First-principles data

Calculations on a (11$\bar{2}$0) slab of niobium vanadium nitride NbVN$_{2}$ (P3m1, trigonal) (thickness t = 6.1 Å) with PBEsol yield a VBM depth below vacuum of 4.3 eV.